- Mg-La-Cu compound MgLaCu2 (Fm-3m), (111) in-plane biaxial strain of +2.4%: LDA N(E) within ~0.2 eV of E_F 0.716 states/eV per atom, mean magnitude of the group velocity on the Fermi surface 4.174 10⁵ m/s, average in-plane stress (tensile positive) 1.875 GPa
- Cu (Fm-3m), +1.5% biaxial strain in the (110) plane: HSE12 N(E) within ~0.2 eV of E_F 0.210 states/eV per atom, mean magnitude of the group velocity on the Fermi surface 15.53 10⁵ m/s